DFT results

| compound | symmetry | method | volume [Å³/atom] |
|---|---|---|---|
| In2Ga2PSb3 | P3m1 | vdW-DF2 | 34 |